First-principles data

According to HSE12s, PdTa2 (P4/nmm, No. 129) (at 2 GPa) has a mean density of states in a window of roughly ±0.2 eV centred on EF of 0.670 states/eV per atom.